DFT results

r2SCAN+rVV10 run on AgGaS2 (R-3m), +2.25% shear strain between [11-20] and [1-100] finished: electron band mass = 0.32 m_0
evGW@r2SCAN run on C6H8B2O4 (P-1, #2), (010)-plane biaxial strain: -1.2% finished: calculated Eg = 6.47 eV